DFT results

ordered Sn0.375Si0.625 in Cmm2, No. 35, -1% uniaxial strain along [100] | DFT (PBEsol) | cell volume per atom 24.7 Å3/atom
In2GaAlN4 in P1, P1 order with 67% unlike pairs | DFT (PBEsol) | cell volume per atom 13.1 Å3/atom
ordered Sn0.5Ge0.5 in P-3m1, No. 164 | DFT-LDA | mean density of states in a window of roughly ±0.2 eV centred on EF 0.053 states/eV per atom
SnGe3 in R3m, -1% biaxial strain in the (0001) plane | vdW-DF-C09 (remark: doubtful: the k-mesh, or the interpolation on it, may be too coarse) | mean density of states in a window of roughly ±0.2 eV centred on EF 0.053 states/eV per atom
Al4P2AsSb in Pmm2, No. 25 | DFT (PBE) | formation energy per atom -0.46 eV atom⁻¹
CuAu-ordered Al0.5In0.5As | DFT (PBEsol) (remark: without LO-TO splitting) | highest Γ-point phonon frequency 345 1/cm
GaAl2PAs2 in Imm2, No. 44 | PET-OMat-S (machine-learned potential) | cell volume per atom 22.7 Å3/atom
NiCrBa3O6 in R-3c, No. 167 | r2SCAN meta-GGA | largest atomic spin magnetic moment 2.230 μ_B
RuCo3Si4 in R3, No. 146 | DFT (PBE) | calculated density 7.002 g/cc | average nearest-neighbor distance 2.324 Å | lattice parameter along the a axis 6.382 Å | c-axis length 7.871 Å | ⟨dNN⟩ (Ru site, 13-fold coordination) 2.612 Å
NbSSe in P-3m1, No. 164, P-3m1 order with 15% unlike pairs | r2SCAN meta-GGA (remark: doubtful: it includes the strain energy of another functional's geometry) | formation energy per atom -1.06 eV atom⁻¹
ordered Hg0.5Zn0.5S in R3m, No. 160, +1% biaxial strain in the (0001) plane | DFT-LDA | computed band gap 0.48 eV
ordered InAs0.5Sb0.5 in P-4m2, No. 115 | PET-OMat-S (machine-learned potential) | incompressibility 43 GPa
cubic NbC | DFT (PBE) | elastic constant C44 165.6 GPa | ν (Hill average) 0.227 | longitudinal acoustic velocity (polycrystalline average) 8.593 km s⁻¹ | shear sound speed (polycrystalline) 5.110 km s⁻¹ | ΘD (elastic) 751.5 K [expt.: C44 150 GPa (rock salt, single crystal), Poisson's ratio 0.22 (298 K), Debye temperature 740 K (NaCl type, from elastic constants)]
MnCsAs3O9 in R3, No. 146 | PBE+U | formation energy per atom -1.86 eV atom⁻¹
SrAl2HfO6 in I-42m | r2SCAN meta-GGA | computed band gap 3.72 eV
PbHgBaSe3 in P-6, No. 174 | HSE06+D3(BJ) | computed smallest direct gap 1.674 eV
W2ZnCdO8 in P2, No. 3, at 20 GPa | HSE06@PBE | computed band gap 4.62 eV
Pb5C4Ge in R3m, No. 160 | DFT-LDA | cell volume per atom 20.2 Å3/atom
Nb8CN7 in P-3m1, No. 164, +4.5% shear strain between [1-100] and [0001] | WC | mean density of states in a window of roughly ±0.4 eV centred on EF 0.280 states/eV per atom
AgLi5O2S in P4/mmm, No. 123 | PBE0@PBE | computed smallest direct gap 4.321 eV
Sr2CaMoO6 in Fm-3m, at 3 GPa | DFT (PBEsol) | conduction-band effective mass 0.84 m_0
WB4 in Immm, No. 71, -0.75% biaxial strain in the (001) plane | DFT (PBEsol) | longest center-to-vertex distance in the B coordination polyhedron 1.929 Å | strain perpendicular to the (001) plane 0.165 %
LaLi3 in Fm-3m, No. 225 | WC | mean density of states in a window of roughly ±0.2 eV centred on EF 1.233 states/eV per atom | avg. Fermi velocity vF 2.033 10⁵ m/s
PdK2O2 in Immm, No. 71 | SevenNet-0 (machine-learned potential) | cell volume per atom 18.0 Å3/atom